Calculated properties

According to rev-vdW-DF2, the band of the O-H stretch of weakly hydrogen-bonded OH bonded to Si (one mode per cell) at the reacting site after the step O-H* + HfCl4 → O-HfCl3* + HCl on TMS-functionalized SiO₂(101) (α-cristobalite, 2.4 OTMS and 2.4 OH per nm²) (1.6 nm² cell) (remark: not checked against measurements; one of several forms of this termination; the product may have lower forms) has an I_IR per cell (E ⊥ surface) of 14 km/mol.